Computed values

1. B1 magnesium monoxide, substitutional titanium on the magnesium site (Ti_Mg), ground-state configuration in each charge state: DD-r2SCAN (remark: the supercell may bias an open shell's anisotropy; not checked against measurements) lowest (most negative or least positive) strain derivative of the formation energy among defect orientations, (001) biaxial tension, charge state +1, Fermi level at the valence band maximum -58 meV/%, maximum dE_f/dε over defect orientations for biaxial tensile strain in the (001) plane, q = +1, EF at the VBM -27 meV/%, strain sensitivity of the defect formation energy under [110] uniaxial tensile stress, signed minimum over orientations (q = +1, Fermi level at VBM) -27 meV/%, max. dE_f/dε over orientations (uniaxial stress ∥ [110], tensile ε > 0, q = +1, EF = E_VBM) -13 meV/%
2. OH-terminated amorphous HfO2 (6.7 OH nm⁻²), reaction O-[C4H12NSi]* + Hf(OtBu)4 → O-Hf(OtBu)3* + [C4H12NSi]OtBu (Hf(OtBu)4 = tetrakis(tert-butoxo)hafnium) at a full inhibitor layer of bis(dimethylamino)dimethylsilane (bound by SiMe2(NMe2)2 + H* → SiC4H12N* + C2H7N; 1.7 per nm²), less one molecule per cell,, 1.19 nm² surface unit cell: ωB97M-V//r2SCAN+rVV10 (remark: not checked against measurements; one patch of a glass that a learned potential made) reaction energy with the products still adsorbed, referenced to the separated reactants -0.87 eV, reaction energy to the fully separated products, referenced to the separated reactants -0.07 eV
3. bare, unpassivated (110) NiAl, O atom (bonded to C, and to Al of the surface; one of 2 alike) of intact adsorbed W(CO)6, coverage 1.08 × 10¹⁴ cm⁻²: PBEsol ΔSCF on r2SCAN+rVV10 geometries (remark: its lab check passed, but had no case like this; at best metastable, as a reacted form is lower) O 1s binding energy (referenced to the Fermi level, calibrated to one measured line) 531.74 eV
4. β-gallium sesquioxide [C2/m], oxygen vacancy defect adjacent to substitutional sulfur on the oxygen site (Vac_O–S_O), charge +2, on the O site with 4 Ga at 1.87 to 2.07 Å and the O site with 3 Ga at 1.84 to 1.94 Å, atom: S with 4 Ga at 2.23 to 2.85 Å and 4 O at 2.81 to 2.85 Å, part of the defect: PBEsol ΔSCF on r2SCAN geometries (remark: such values missed their lab check, which had only other elements) S 2p XPS chemical shift vs. S on the O site (q = 0) 0.91 eV
5. V2GaC [P6_3/mmc], r²SCAN geometry: HSE06 + Boltzmann transport with a constant mean free path (remark: the same calculation in r2SCAN missed its lab check) ordinary RH (B ∥ a, B → 0, 295 K) -1.77 ×10⁻¹⁰ m³/C, low-field ordinary Hall coefficient RH at 295 K for B ∥ c 0.888 ×10⁻¹⁰ m³/C, orientation-averaged normal Hall coefficient at 295 K (low field, negative for n-type conduction) -0.886 ×10⁻¹⁰ m³/C
6. (0 1 -1)/(1 5 -6) asymmetric tilt grain boundary with a 8.9° misorientation about [111] in fcc Ir: DFT (r2SCAN) area-normalised excess volume 0.25 angstrom, nearest-neighbor Ir-Ir distance (shortest) 2.38 angstrom
7. hydroxylated m-ZrO2(-111) at a bridging OH coverage of 4.5 nm⁻², surface Zr atom (bonded to 6 O, and to Cl of the adsorbate; 1.6 Å below the adsorbate-free surface's top heavy atom; one of 2 alike) beside intact adsorbed HfCl4, coverage 0.75 × 10¹⁴ cm⁻²: r2SCAN+rVV10 (remark: a bond of the surface opens) shortest Zr–O bond length 2.03 angstrom, longest Zr–O bond length 2.30 angstrom, surface–adsorbate Zr–Cl bond length 2.90 angstrom
8. layered hexagonal (held flat) GaN with Sc on 50% of the cation sites, clamped to the wurtzite phase's (0001) plane at +3% biaxial strain, one quasi-random Ga24Sc24N48 cell: r2SCAN+rVV10 CN_eff(Ga) 4.0, mean Ga bond length 1.994 angstrom, CN_eff(Sc) 4.7, mean Sc bond length 2.124 angstrom, CN_eff(N) 4.3, mean N bond length 2.057 angstrom
9. the gas-phase dissociative electron attachment e⁻ + 2-C4F8 → CF3CFCCF3⁻ + F, parent molecule: (E)-octafluoro-2-butene: r2SCAN-D4//ωB97X-D3(BJ) (remark: not checked against measurements) minimum energy thermochemically required for the reaction at 0 K 1.81 eV
10. Si-Si bond cleavage in SiH(OSiH3)(SiH3)-SiH3 (a cluster model of the native oxide on silicon) by HF2⁻ in aqueous solution, microsolvated by 3 extra waters, 1 mol/L etchant, associative route: r2SCAN-D4/SMD//B3LYP-D4 (remark: this method missed its lab check; no saddle was found, so a constrained structure stands in for it) ΔG_TS1 relative to the sum of the isolated reactants (Si–F bond making, T = 25 °C) 80.8 kJ/mol
11. amorphous Ga-Zn oxide (Ga:Zn = 2:1), O atom (bonded to 2 Ga and 1 Zn; 3.70 Å from the defect) at interstitial H (charge -1; as H on metal; nearest metals Ga at 1.7 Å, Ga at 1.8 Å, Ga at 3.2 Å, Ga at 3.3 Å and Ga at 3.6 Å): DFT (r2SCAN) (remark: such values missed their lab check; a learned potential made the glass; usually not the lowest form at this charge; includes a lasting rearrangement of the glass) ¹⁷O NMR quadrupolar coupling parameter C_Q 5.07 MHz, asymmetry ηQ of the quadrupole coupling tensor 0.59
12. H-terminated Si(001)-(2×1), band of the wag of SiH2 bonded to two Si (2 modes per cell) at the reacting site before the step H* + H* → H2(g) (with both atoms from the first of two neighbouring top atoms that aren't dimerised (SiH-H and SiH-H); each site atom also has an outer H), 2.4 nm² supercell: DFT-PBEsol intensity-weighted band centre (harmonic) 622 1/cm
13. amorphous In-Zn oxide (In:Zn = 1:1), Zn atom (bonded to 4 O; 3.92 Å from the defect) at interstitial H (charge -1; as a hydroxyl; nearest metals In at 2.3 Å, In at 2.7 Å, Zn at 2.8 Å, In at 2.8 Å and Zn at 3.0 Å): HSE06 on r2SCAN geometries (remark: such values missed their lab check; a learned potential made the glass; it may ionize in a larger cell; metals trap two of the electrons, and in HSE06 such forms are almost never as stable as charge +1; includes a lasting rearrangement of the glass) nuclear quadrupole coupling constant C_Q of ⁶⁷Zn -29.6 MHz
14. reaction Mo(CH2CHCH2)Cp(CO)2* → Mo(CH2CHCH2)Cp(CO)* + CO* on Mo(321): harmonic transition-state theory on rev-vdW-DF2 (remark: this method missed its lab check on barriers; the barrier may be far too high, as the path may not begin at the reactant's lowest pose) log10 kf(200 °C) in s⁻¹ -4.0, log10 kf(300 °C) in s⁻¹ -0.8, log10 kf(400 °C) in s⁻¹ 1.4, base-10 logarithm of the per-site reverse rate constant in s⁻¹ at 300 °C and unit coverages -8.5, log10 of the fraction of gas-phase collisions with the surface that lead to reaction at 300 °C 0.0
15. gas-phase dissociative ionization e⁻ + Sb(OMe)2 → Sb(OMe)⁺ + OCH3 + 2 e⁻: ωB97M-V//ωB97X-D3(BJ) (remark: not checked against measurements) minimum energy thermochemically required for the reaction at 0 K 10.52 eV
16. a-InGaZnO4 (low density, 5.53 g/cc), In atom (bonded to 5 O; to 6 O without the defect; 2.64 Å from the defect) at an O vacancy (charge +2; the missing O was bonded to 2 In, 1 Ga and 1 Zn; nearest metals Ga at 2.2 Å, In at 2.3 Å, In at 2.6 Å, Zn at 3.7 Å and Zn at 3.7 Å): DFT (r2SCAN) (remark: not checked against measurements; a learned potential made the glass; includes a lasting rearrangement of the glass; without the cell's charged background, about 0.2 eV higher per unit of positive charge; with the core hole its sign may differ) initial-state ΔBE(In 1s) vs. the In mean in the defect-free film -0.07 eV, In 1s BE shift (initial state only, same atom, defective minus pristine) 0.15 eV